Simulation summary

| formula | symmetry | system | method | remark | result |
|---|---|---|---|---|---|
| tantalum heminitride (Ta2N) | P-31m | Au diffusion via vacancies, on Ta's site, paired with a vacancy of Ta, rich limits set by the pure elements or spontaneous vacancies, ignoring other compounds | PBEsol on r2SCAN geometries | the same calculation in r2SCAN missed its lab check; diffusion in real samples may be far faster | diffusion activation energy at the equilibrium vacancy concentration under Ta-rich conditions 6.19 eV; diffusion activation energy at the equilibrium vacancy concentration under N-rich conditions 4.60 eV |
| dititanium nitride (Ti2N) | P4_2/mnm | Co diffusion via vacancies, on Ti's site, paired with a vacancy of Ti, rich limits set by the pure elements or spontaneous vacancies, ignoring other compounds | RPBE on r2SCAN geometries | the same calculation in r2SCAN missed its lab check; diffusion in real samples may be far faster | diffusion activation energy at the equilibrium vacancy concentration under Ti-rich conditions 5.17 eV; diffusion activation energy at the equilibrium vacancy concentration under N-rich conditions 3.40 eV |
| niobium(III) nitride (NbN) | P-6m2 | Co diffusion via vacancies, on N's site, paired with a vacancy of N, rich limits set by the pure elements or spontaneous vacancies, ignoring other compounds | RPBE on r2SCAN geometries | the same calculation in r2SCAN missed its lab check; a lower path may be missing; diffusion in real samples may be far faster | diffusion activation energy at the equilibrium vacancy concentration under Nb-rich conditions 3.53 eV; diffusion activation energy at the equilibrium vacancy concentration under N-rich conditions 5.44 eV |
| elemental ruthenium (Ru) | P6_3/mmc | Hf diffusion via vacancies, on Ru's site, paired with a vacancy of Ru | RPBE on r2SCAN geometries | the same calculation in r2SCAN missed its lab check on differences between solutes | activation energy of diffusion with equilibrium vacancies 4.39 eV; activation energy of diffusion at a fixed vacancy concentration 1.74 eV |